1. orthorhombic Al3As2Sb (100) surface [Pmn2_1, orthorhombic], 12.4 Å thick film: TASK electron affinity 3.79 eV